Computed values

crystal & symmetry & system & functional & remark & result \\
\hline
CuAg$_3$Ba$_4$ & #25 & neutral Ba monovacancy (VBa) (next to 5 Ag and 2 Cu), 32-atom cell & HSE12 & - & density of states within about 0.4 eV of the Fermi level 0.574 states/eV per atom \\
RhLa$_2$As$_2$(11$\bar{2}$0) slab & #194 & 8.5 Å film & DFT-PBEsol & - & density of states within about 0.2 eV of the Fermi level 0.730 states/eV per atom \\
PtRh$_3$Ir$_3$(10$\bar{1}$1) slab & #148 & 11.2 Å film & BEEF-vdW & - & work function 5.07 eV \\
gadolinium chromite (GdCrO$_3$) & #62 & (100) surface plane, 11.0 Å film & MACE-MPA-0+D3(BJ) (machine-learned potential) & not the ground state & surface energy 1.86 J/m² \\
Ga$_5$Co$_4$Rh & #123 & neutral Rh monovacancy (VRh), 40-atom cell & SOGGA & - & density of states within about 0.4 eV of the Fermi level 0.560 states/eV per atom; spin polarisation near the Fermi level 8.59 %; net spin moment of the cell 3.494 μB; largest spin moment on one atom 0.411 μB \\
Al$_4$Ga$_3$N$_7$ & #166 & Zn on the Al site (ZnAl) (site 2 of 2), 6.25% Zn & r2SCANh & - & theoretical widest gap near the Fermi level 3.087 eV; net spin moment of the cell 1 μB; largest spin moment on one atom 0.154 μB \\
CuMo$_5$Nb$_6$(001) slab & #71 & 20.2 Å film & DFT-HSE06 & - & density of states within about 0.2 eV of the Fermi level 0.663 states/eV per atom \\
lutetium(III) telluride (Lu$_2$Te$_3$) & #70 & (100) surface plane, 8.4 Å film & DFT-PBEsol & - & surface energy 0.75 J/m² \\
In$_2$AuPd$_2$(100) slab & #127 & 3.7 Å film & DFT-r2SCAN & - & surface energy 1.14 J/m² \\
MoTaN(101) slab & #129 & 8.6 Å film & r2SCAN+SOC & - & density of states within about 0.2 eV of the Fermi level 0.490 states/eV per atom \\
CuY$_2$Mg$_3$ & #166 & Ca on the Y site (CaY), 1 in 8 & SG4 & - & substitution energy 0.09 eV \\
Cu$_4$AgTi$_3$ & #25 & Ni on the Ag site (NiAg), 1 in 4 & DFT-r2SCAN & - & substitution energy -0.61 eV \\
HgCd$_2$Te$_3$(010) slab & #36 & 11.9 Å film & DFT-HSE06 & - & electron affinity 3.97 eV \\
NbTaCd$_2$O$_7$ & #8 & - & DFT-r2SCAN & - & density 5.934 g/cm³; mean distance to the nearest neighbour 1.929 Å; lattice constant a 6.788 Å; lattice constant b 9.369 Å; lattice constant c 5.467 Å; β of the conventional cell 100.6 ° \\
ordered Cd$_{0.2}$Zn$_{0.8}$S$_{0.6}$Te$_{0.4}$ & #44 & - & HISS+SOC & - & electron effective mass 0.18 electron masses \\
AuHf$_6$As$_2$ & #189 & - & rev-vdW-DF2 & - & density of states within about 0.2 eV of the Fermi level 0.581 states/eV per atom \\
PdKCsH$_4$ & #119 & Ba on the Cs site (BaCs), 1 in 4 & DFT-PBEsol & doubtful & net spin moment of the cell 0.182 μB; largest spin moment on one atom 0.007 μB \\
manganese(II) selenide (MnSe) & #129 & - & OFR2 & - & density of states within about 0.4 eV of the Fermi level 0.026 states/eV per atom; largest spin moment on one atom 3.880 μB \\
Pd$_5$Mo & #189 & - & N12 & - & density of states within about 0.2 eV of the Fermi level 0.997 states/eV per atom \\
GaCo$_2$Fe$_3$ & #12 & - & DFT-PBEsol & doubtful: the cell and its end members may not have kept one structure & energy of mixing from Co5Ga and Fe5Ga in the C2/m structure -1.626 meV/atom \\
In5Ga2P6As & Cm & - & DFT-HSE06 & - & theoretical widest gap near the Fermi level 1.497 eV; theoretical gap between filled and empty levels 1.497 eV \\
FeMnB$_2$ & #26 & - & PET-OMat-S (machine-learned potential) & - & volume 8.2 Å³ per atom \\
SrAgP & P63/mmc & Ge substituting for P, 1 in 8 & DFT-r2SCAN & - & lattice constant a 4.403 Å; lattice constant c 8.448 Å; mean distance from the doped site to its 3 nearest neighbours 2.570 Å; change in volume per atom 1.377 % \\
Mg6AlO8 & Fm-3m & neutral O vacancy (6-fold site), 60-atom cell & r2SCAN+rVV10 & - & density of states within about 0.4 eV of the Fermi level 0.499 states/eV per atom \\